Q: What does HSE give for the $\mathrm{N_{O}}$-$\mathrm{Cl_{O}}$ associate in beta-Ga$_{2}$O$_{3}$ (charge +1, spin 1/2, on the O site with 3 Ga at a mean 1.91 Å and the O site with 3 Ga at a mean 1.87 Å, about C1 symmetry, nucleus: N with 3 Ga at 1.89 to 1.93 Å, part of the defect and with the most spin)?
A: The ¹⁴N principal hyperfine coupling constant (smallest in magnitude) is -7.32 MHz, the ¹⁴N HFC principal value A$_{ii}$ (second largest in magnitude) is -7.50 MHz, the largest-magnitude principal component of the nitrogen-14 hyperfine interaction is 117 MHz and the core-polarization correction to the ¹⁴N Fermi-contact hyperfine coupling is -42.1 MHz.

Task: estimate the HSE result for Al on Y's site next to N on O's site in cubic Y2O3 (Ia-3) (charge +2, spin 1/2, on the Y site with 6 O at a mean 2.28 Å, about C1 symmetry, nucleus: N with 1 O at 1.39 Å, 1 Al at 1.92 Å and 1 Y at 2.39 Å, part of the defect and with the most spin).
Answer: ¹⁴N principal hyperfine coupling constant (smallest in magnitude) -7.76 MHz, ¹⁴N HFC principal value A$_{ii}$ (second largest in magnitude) -9.94 MHz, largest-magnitude principal component of the nitrogen-14 hyperfine interaction 108 MHz and core-polarization correction to the ¹⁴N Fermi-contact hyperfine coupling -39.0 MHz

Task: estimate the HSE result for B on Al's site next to Mg on Al's site in wurtzite AlN (P63mc) (charge 0, spin 1/2, about Cs symmetry, nucleus: N with 3 Al at 1.89 to 1.90 Å, with the most spin).
Answer: ¹⁴N principal hyperfine coupling constant (smallest in magnitude) -12.2 MHz, ¹⁴N HFC principal value A$_{ii}$ (second largest in magnitude) -12.3 MHz, largest-magnitude principal component of the nitrogen-14 hyperfine interaction 99.4 MHz and core-polarization correction to the ¹⁴N Fermi-contact hyperfine coupling -36.8 MHz

Q: What does HSE give for the $\mathrm{V_{N}}$-$\mathrm{In_{Ga}}$ associate in wurtzite GaN (P6$_{3}$mc) (charge 0, spin 1/2, about Cs symmetry, nucleus: N with 4 Ga at 1.94 to 1.95 Å, 5.05 Å from the atom with the most spin, mean of 2 alike)?
A: The ¹⁴N principal hyperfine coupling constant (smallest in magnitude) is 19.2 MHz, the ¹⁴N HFC principal value A$_{ii}$ (second largest in magnitude) is 19.3 MHz, the largest-magnitude principal component of the nitrogen-14 hyperfine interaction is 24.9 MHz and the core-polarization correction to the ¹⁴N Fermi-contact hyperfine coupling is -1.52 MHz.

Q: What does HSE give for Ca on Hf's site next to N on O's site in monoclinic HfO2 (P21/c) (charge -2, spin 1/2, on the O site with 4 Hf at a mean 2.20 Å, about C1 symmetry, nucleus: N with 3 Hf at 2.14 to 2.19 Å and 1 Ca at 2.48 Å, part of the defect and with the most spin)?
A: The ¹⁴N principal hyperfine coupling constant (smallest in magnitude) is -19.0 MHz, the ¹⁴N HFC principal value A$_{ii}$ (second largest in magnitude) is -19.6 MHz, the largest-magnitude principal component of the nitrogen-14 hyperfine interaction is 92.2 MHz and the core-polarization correction to the ¹⁴N Fermi-contact hyperfine coupling is -37.6 MHz.

Task: estimate the HSE result for the $\mathrm{V_{N}}$-$\mathrm{Si_{B}}$ associate in c-BN (charge -1, spin 1/2, about C1 symmetry, nucleus: N with 4 B at 1.55 to 1.58 Å, 1.55 Å from the atom with the most spin).
Answer: ¹⁴N principal hyperfine coupling constant (smallest in magnitude) 8.61 MHz, ¹⁴N HFC principal value A$_{ii}$ (second largest in magnitude) 8.64 MHz, largest-magnitude principal component of the nitrogen-14 hyperfine interaction 15.4 MHz and core-polarization correction to the ¹⁴N Fermi-contact hyperfine coupling -1.53 MHz

Task: estimate the HSE result for the $\mathrm{N_{O}}$-$\mathrm{F_{O}}$ associate in alpha-Al$_{2}$O$_{3}$ (R$\bar{3}$c) (charge -1, spin 1/2, about C1 symmetry, nucleus: N with 4 Al at 1.83 to 1.90 Å, part of the defect, 3.24 Å from the atom with the most spin) (remark: this charge is never the stable one).
Answer: ¹⁴N principal hyperfine coupling constant (smallest in magnitude) 11.7 MHz, ¹⁴N HFC principal value A$_{ii}$ (second largest in magnitude) 11.7 MHz, largest-magnitude principal component of the nitrogen-14 hyperfine interaction 14.0 MHz and core-polarization correction to the ¹⁴N Fermi-contact hyperfine coupling -0.35 MHz